According to r²SCAN, an O atom (bonded to 4 In; 2.48 Å from the defect) at an O vacancy (charge +2; the missing O was bonded to 4 In; nearest metals In at 2.1 Å, In at 2.1 Å, In at 2.6 Å, In at 3.0 Å and In at 3.5 Å) in In2O3 in the amorphous state (remark: not checked against measurements; a learned potential made the glass; without the cell's charged background, about 0.2 eV higher per unit of positive charge; with the core hole its sign may differ) has an O 1s binding energy shift in the initial-state approximation, relative to the O mean in the pristine film of 0.45 eV and an initial-state O 1s core-level binding energy shift relative to the same atom in the defect-free structure of 0.30 eV. At the r²SCAN level, an O atom (bonded to 1 In, 1 Ga and 1 Zn; 2.84 Å from the defect) at an O vacancy holding two H (charge +2; as one H on metal and a hydroxyl; the missing O was bonded to 1 In and 2 Ga; nearest metals Ga at 1.9 Å, In at 2.1 Å, Ga at 2.5 Å, In at 3.1 Å and Ga at 3.5 Å) in amorphous In-Ga-Zn oxide (In:Ga:Zn = 2:3:1) (remark: not checked against measurements; a learned potential made the glass; without the cell's charged background, about 0.2 eV higher per unit of positive charge; with the core hole its sign may differ) shows an O 1s binding energy shift in the initial-state approximation, relative to the O mean in the pristine film of -0.04 eV and an initial-state O 1s core-level binding energy shift relative to the same atom in the defect-free structure of 0.11 eV. According to r²SCAN, an O atom (bonded to 2 In and 2 Zn; to 3 In and 2 Zn without the defect; 2.79 Å from the defect) at an O vacancy with one H 3.4 Å away (charge -1; as H on metal; the missing O was bonded to 3 In and 1 Zn; the metals nearest to the vacant site are In at 1.7 Å, Zn at 2.0 Å, Zn at 2.2 Å, Zn at 2.7 Å and Zn at 3.0 Å) in amorphous In-Zn oxide (In:Zn = 1:3) (remark: not checked against measurements; a learned potential made the glass; it may ionize in a larger cell; metals trap two of the electrons, and in HSE06 such forms are almost never as stable as charge +1; without the cell's charged background, about 0.2 eV higher per unit of positive charge; with the core hole its sign may differ) has an O 1s binding energy shift in the initial-state approximation, relative to the O mean in the pristine film of 0.04 eV and an initial-state O 1s core-level binding energy shift relative to the same atom in the defect-free structure of 0.10 eV. According to r²SCAN, an O atom (bonded to 1 In, 2 Ga and 1 Zn; 2.53 Å from the defect) at an O vacancy with one H 4.0 Å away (charge +1; as H on metal; the missing O was bonded to 1 In and 2 Zn; the metals nearest to the vacant site are Zn at 1.8 Å, In at 2.2 Å, Zn at 2.3 Å, In at 2.8 Å and Ga at 3.1 Å) in non-crystalline InGaZnO4 formed by cooling at 270 kelvin per picosecond (remark: not checked against measurements; a learned potential made the glass; includes a lasting rearrangement of the glass; without the cell's charged background, about 0.2 eV higher per unit of positive charge; with the core hole its sign may differ) has an O 1s binding energy shift in the initial-state approximation, relative to the O mean in the pristine film of 0.12 eV and an initial-state O 1s core-level binding energy shift relative to the same atom in the defect-free structure of -0.21 eV. According to r²SCAN, an O atom (bonded to 1 In and 2 Ga; 2.77 Å from the defect) at an O vacancy holding one H (charge +1; as H on metal; the missing O was bonded to 1 In, 1 Ga and 1 Zn; nearest metals Ga at 2.1 Å, Zn at 2.1 Å, In at 2.7 Å, Ga at 2.7 Å and Zn at 3.1 Å) in a-In–Ga–Zn–O with cation ratio In:Ga:Zn = 1:4:1 (remark: not checked against measurements; a learned potential made the glass; without the cell's charged background, about 0.2 eV higher per unit of positive charge; with the core hole its sign may differ) has an O 1s binding energy shift in the initial-state approximation, relative to the O mean in the pristine film of 0.35 eV and an initial-state O 1s core-level binding energy shift relative to the same atom in the defect-free structure of 0.20 eV. According to r²SCAN, an O atom (bonded to 4 In; 3.80 Å from the defect) at an O vacancy (charge 0; the missing O was bonded to 4 In; nearest metals In at 1.7 Å, In at 2.2 Å, In at 2.4 Å, In at 2.8 Å and In at 3.3 Å) in amorphous oxide of In and Ga in the atomic ratio 3:1 (remark: not checked against measurements; a learned potential made the glass; it may ionize in a larger cell; with the core hole its sign may differ) has an O 1s binding energy shift in the initial-state approximation, relative to the O mean in the pristine film of 0.14 eV and an initial-state O 1s core-level binding energy shift relative to the same atom in the defect-free structure of 0.09 eV. At the r²SCAN level, an O atom (bonded to 1 In and 2 Ga; 2.95 Å from the defect) at an O vacancy holding one H (charge +1; as H on metal; the missing O was bonded to 1 Ga and 2 Zn; nearest metals Ga at 1.9 Å, Zn at 1.9 Å, Zn at 2.5 Å, Ga at 3.3 Å and Zn at 3.4 Å) in amorphous In-Ga-Zn oxide (In:Ga:Zn = 1:1:2) (remark: not checked against measurements; a learned potential made the glass; without the cell's charged background, about 0.2 eV higher per unit of positive charge; with the core hole its sign may differ) shows an O 1s binding energy shift in the initial-state approximation, relative to the O mean in the pristine film of 0.67 eV and an initial-state O 1s core-level binding energy shift relative to the same atom in the defect-free structure of 0.15 eV. At the r²SCAN level, an O atom (bonded to 3 In and 1 Zn; 3.95 Å from the defect) at an O vacancy (charge 0; the missing O was bonded to 3 In; nearest metals In at 1.6 Å, In at 2.0 Å, In at 2.1 Å, Zn at 3.6 Å and Zn at 3.6 Å) in amorphous In-Zn oxide (In:Zn = 2:1) (remark: not checked against measurements; a learned potential made the glass; with the core hole its sign may differ) shows an O 1s binding energy shift in the initial-state approximation, relative to the O mean in the pristine film of 0.63 eV and an initial-state O 1s core-level binding energy shift relative to the same atom in the defect-free structure of 0.03 eV. At the r²SCAN level, an O atom (bonded to 2 In and 2 Zn; 3.68 Å from the defect) (the lower in shift of 2 such) at interstitial H (charge -1; as a hydroxyl; nearest metals Zn at 2.5 Å, Zn at 2.8 Å, In at 2.8 Å, In at 2.8 Å and Zn at 2.8 Å) in a-In–Ga–Zn–O with cation ratio In:Ga:Zn = 5:1:3 (remark: not checked against measurements; a learned potential made the glass; it may ionize in a larger cell; metals trap two of the electrons, and in HSE06 such forms are almost never as stable as charge +1; includes a lasting rearrangement of the glass; without the cell's charged background, about 0.2 eV higher per unit of positive charge; with the core hole its sign may differ) shows an O 1s binding energy shift in the initial-state approximation, relative to the O mean in the pristine film of -0.48 eV and an initial-state O 1s core-level binding energy shift relative to the same atom in the defect-free structure of 0.23 eV. At the r²SCAN level, an O atom (bonded to 1 In, 1 Ga and 2 Zn; 2.64 Å from the defect) at an O vacancy holding one H (charge -1; as H on metal; the missing O was bonded to 3 In and 1 Zn; nearest metals In at 2.0 Å, Zn at 2.4 Å, In at 2.4 Å, In at 2.5 Å and Zn at 2.9 Å) in a-In–Ga–Zn–O with cation ratio In:Ga:Zn = 2:1:3 (remark: not checked against measurements; a learned potential made the glass; metals trap two of the electrons, and in HSE06 such forms are almost never as stable as charge +1; includes a lasting rearrangement of the glass; without the cell's charged background, about 0.2 eV higher per unit of positive charge; with the core hole its sign may differ) shows an O 1s binding energy shift in the initial-state approximation, relative to the O mean in the pristine film of 0.61 eV and an initial-state O 1s core-level binding energy shift relative to the same atom in the defect-free structure of 0.17 eV. According to r²SCAN, an O atom (bonded to 1 In and 2 Ga; 3.80 Å from the defect) at an O vacancy with one H 3.7 Å away (charge -1; as H on metal; the missing O was bonded to 1 In, 1 Ga and 1 Zn; the metals nearest to the vacant site are In at 2.2 Å, In at 2.6 Å, Ga at 3.3 Å, Zn at 3.6 Å and Ga at 3.8 Å) in a-In–Ga–Zn–O with cation ratio In:Ga:Zn = 2:1:1 (remark: not checked against measurements; a learned potential made the glass; it may ionize in a larger cell; metals trap two of the electrons, and in HSE06 such forms are almost never as stable as charge +1; includes a lasting rearrangement of the glass; without the cell's charged background, about 0.2 eV higher per unit of positive charge; with the core hole its sign may differ) has an O 1s binding energy shift in the initial-state approximation, relative to the O mean in the pristine film of 0.45 eV and an initial-state O 1s core-level binding energy shift relative to the same atom in the defect-free structure of -0.14 eV. According to r²SCAN, an O atom (neighbours Ga at 1.85 Å (which has 3 O), Ga at 1.92 Å (5 O), Ga at 1.99 Å (5 O); 3.5 Å from the defect) at an O vacancy holding one H (charge -1; as H on metal; the missing O was bonded to 2 Ga and 2 Zn; nearest metals Ga at 1.8 Å, Zn at 2.1 Å, Zn at 2.1 Å, Ga at 2.4 Å and Ga at 3.3 Å) in amorphous oxide of Ga and Zn in the atomic ratio 2:1 (remark: not checked against measurements; a learned potential made the glass; metals trap two of the electrons; includes a lasting rearrangement of the glass; without the cell's charged background, about 0.2 eV higher per unit of positive charge; with the core hole its sign may differ) has an O 1s binding energy shift in the initial-state approximation, relative to the O mean in the pristine film of -0.63 eV and an initial-state O 1s core-level binding energy shift relative to the same atom in the defect-free structure of -0.69 eV. At the r²SCAN level, an O atom (bonded to 1 In, 1 Ga and 1 Zn; 3.37 Å from the defect) at an O vacancy (charge 0; the missing O was bonded to 1 In, 1 Ga and 1 Zn; nearest metals Zn at 2.1 Å, In at 2.3 Å, Ga at 2.5 Å, Ga at 2.6 Å and Zn at 3.2 Å) in a-In–Ga–Zn–O with cation ratio In:Ga:Zn = 3:2:1 (remark: not checked against measurements; a learned potential made the glass; with the core hole its sign may differ) shows an O 1s binding energy shift in the initial-state approximation, relative to the O mean in the pristine film of -0.31 eV and an initial-state O 1s core-level binding energy shift relative to the same atom in the defect-free structure of -0.13 eV. At the r²SCAN level, an O atom (bonded to 4 In; 3.28 Å from the defect) at an O vacancy (charge +2; the missing O was bonded to 2 In and 1 Ga; nearest metals Ga at 2.0 Å, In at 2.2 Å, In at 2.6 Å, In at 3.0 Å and Ga at 3.4 Å) in amorphous In-Ga oxide (In:Ga = 2:1) (remark: not checked against measurements; a learned potential made the glass; without the cell's charged background, about 0.2 eV higher per unit of positive charge; with the core hole its sign may differ) shows an O 1s binding energy shift in the initial-state approximation, relative to the O mean in the pristine film of 0.56 eV and an initial-state O 1s core-level binding energy shift relative to the same atom in the defect-free structure of 0.09 eV. At the r²SCAN level, an O atom (bonded to 3 In; 2.96 Å from the defect) at an O vacancy holding one H (charge +1; as H on metal; the missing O was bonded to 2 In and 2 Zn; nearest metals Zn at 1.7 Å, Zn at 1.8 Å, In at 2.5 Å, In at 2.7 Å and Zn at 3.6 Å) in a-In–Ga–Zn–O with cation ratio In:Ga:Zn = 3:1:1 (remark: not checked against measurements; a learned potential made the glass; without the cell's charged background, about 0.2 eV higher per unit of positive charge; with the core hole its sign may differ) shows an O 1s binding energy shift in the initial-state approximation, relative to the O mean in the pristine film of -0.15 eV and an initial-state O 1s core-level binding energy shift relative to the same atom in the defect-free structure of 0.18 eV. According to r²SCAN, an O atom (bonded to 2 Ga and 1 Zn; 2.93 Å from the defect) at interstitial H (charge -1; as H on metal; nearest metals Zn at 1.7 Å, Ga at 1.7 Å, Zn at 2.5 Å, Ga at 2.9 Å and Ga at 3.1 Å) in amorphous oxide of Ga and Zn in the atomic ratio 5:1 (remark: not checked against measurements; a learned potential made the glass; usually not the lowest form at this charge; without the cell's charged background, about 0.2 eV higher per unit of positive charge; with the core hole its sign may differ) has an O 1s binding energy shift in the initial-state approximation, relative to the O mean in the pristine film of -0.14 eV and an initial-state O 1s core-level binding energy shift relative to the same atom in the defect-free structure of -0.01 eV. According to r²SCAN, an O atom (bonded to 1 Ga and 2 Zn; to 1 In, 1 Ga and 2 Zn without the defect; 3.49 Å from the defect) at interstitial H (charge -1; as a hydroxyl; nearest metals Zn at 2.3 Å, Zn at 2.4 Å, Ga at 2.6 Å, Zn at 2.6 Å and In at 3.0 Å) in amorphous In-Ga-Zn oxide (In:Ga:Zn = 1:3:6) (remark: not checked against measurements; a learned potential made the glass; metals trap two of the electrons, and in HSE06 such forms are almost never as stable as charge +1; includes a lasting rearrangement of the glass; without the cell's charged background, about 0.2 eV higher per unit of positive charge; with the core hole its sign may differ) has an O 1s binding energy shift in the initial-state approximation, relative to the O mean in the pristine film of -0.12 eV and an initial-state O 1s core-level binding energy shift relative to the same atom in the defect-free structure of -0.53 eV. At the r²SCAN level, an O atom (bonded to 1 Ga and 3 Zn; 3.98 Å from the defect) at interstitial H (charge -1; as a hydroxyl; nearest metals Ga at 2.4 Å, Ga at 2.6 Å, Ga at 2.6 Å, Zn at 2.7 Å and Zn at 2.8 Å) in amorphous In-Ga-Zn oxide (In:Ga:Zn = 1:1:4) (remark: not checked against measurements; a learned potential made the glass; it may ionize in a larger cell; metals trap two of the electrons, and in HSE06 such forms are almost never as stable as charge +1; includes a lasting rearrangement of the glass; without the cell's charged background, about 0.2 eV higher per unit of positive charge; with the core hole its sign may differ) shows an O 1s binding energy shift in the initial-state approximation, relative to the O mean in the pristine film of 0.30 eV and an initial-state O 1s core-level binding energy shift relative to the same atom in the defect-free structure of 0.06 eV. At the r²SCAN level, an O atom (bonded to 3 Ga; 3.90 Å from the defect) at interstitial H (charge +1; as a hydroxyl; nearest metals Ga at 2.4 Å, Ga at 2.4 Å, Ga at 2.6 Å, Ga at 2.7 Å and Ga at 3.4 Å) in amorphous Ga2O3 (remark: not checked against measurements; a learned potential made the glass; without the cell's charged background, about 0.2 eV higher per unit of positive charge; with the core hole its sign may differ) shows an O 1s binding energy shift in the initial-state approximation, relative to the O mean in the pristine film of 0.20 eV and an initial-state O 1s core-level binding energy shift relative to the same atom in the defect-free structure of 0.35 eV. At the r²SCAN level, an O atom (bonded to 2 In and 2 Zn; to 1 In and 3 Zn without the defect; 3.59 Å from the defect) at interstitial H (charge -1; as a hydroxyl; nearest metals Zn at 2.5 Å, Zn at 2.6 Å, Zn at 2.7 Å, Zn at 2.8 Å and Zn at 2.9 Å) in amorphous oxide of In and Zn in the atomic ratio 1:2 (remark: not checked against measurements; a learned potential made the glass; it may ionize in a larger cell; metals trap two of the electrons, and in HSE06 such forms are almost never as stable as charge +1; includes a lasting rearrangement of the glass; without the cell's charged background, about 0.2 eV higher per unit of positive charge; with the core hole its sign may differ) shows an O 1s binding energy shift in the initial-state approximation, relative to the O mean in the pristine film of 0.13 eV and an initial-state O 1s core-level binding energy shift relative to the same atom in the defect-free structure of -0.33 eV. According to r²SCAN, an O atom (bonded to 1 In and 3 Zn; 2.91 Å from the defect) at an O vacancy (charge +2; the missing O was bonded to 1 In and 3 Zn; nearest metals Zn at 2.0 Å, Zn at 2.2 Å, Zn at 2.5 Å, In at 2.6 Å and In at 3.3 Å) in amorphous In-Zn oxide (In:Zn = 1:5) (remark: not checked against measurements; a learned potential made the glass; without the cell's charged background, about 0.2 eV higher per unit of positive charge; with the core hole its sign may differ) has an O 1s binding energy shift in the initial-state approximation, relative to the O mean in the pristine film of 0.67 eV and an initial-state O 1s core-level binding energy shift relative to the same atom in the defect-free structure of 0.53 eV. According to r²SCAN, an O atom (bonded to 3 In; 3.72 Å from the defect) at interstitial H (charge +1; as a hydroxyl; nearest metals In at 2.8 Å, In at 2.9 Å, In at 2.9 Å, In at 3.0 Å and In at 3.0 Å) in a-In–Ga–Zn–O with cation ratio In:Ga:Zn = 10:1:1 (remark: not checked against measurements; a learned potential made the glass; includes a lasting rearrangement of the glass; without the cell's charged background, about 0.2 eV higher per unit of positive charge; with the core hole its sign may differ) has an O 1s binding energy shift in the initial-state approximation, relative to the O mean in the pristine film of -0.20 eV and an initial-state O 1s core-level binding energy shift relative to the same atom in the defect-free structure of -0.07 eV. According to r²SCAN, an O atom (bonded to 1 Ga and 2 Zn; to 1 Ga and 3 Zn without the defect; 3.49 Å from the defect) at interstitial H (charge -1; as a hydroxyl; nearest metals Ga at 2.4 Å, Zn at 2.6 Å, Zn at 2.7 Å, Zn at 2.8 Å and Zn at 2.8 Å) in amorphous Ga-Zn oxide (Ga:Zn = 1:5) (remark: not checked against measurements; a learned potential made the glass; metals trap two of the electrons, and in HSE06 such forms are almost never as stable as charge +1; includes a lasting rearrangement of the glass; without the cell's charged background, about 0.2 eV higher per unit of positive charge; with the core hole its sign may differ) has an O 1s binding energy shift in the initial-state approximation, relative to the O mean in the pristine film of -0.27 eV and an initial-state O 1s core-level binding energy shift relative to the same atom in the defect-free structure of -0.49 eV. According to r²SCAN, an O atom (neighbours Ga at 1.92 Å (which has 5 O), In at 2.13 Å (6 O), In at 2.14 Å (6 O), In at 2.38 Å (6 O)) in amorphous oxide of In and Ga in the atomic ratio 1:2 (pristine structure from quench run 3) (remark: not checked against measurements; a learned potential made the glass) has an O 1s binding energy shift in the initial-state approximation, relative to the O mean in the pristine film of -0.30 eV.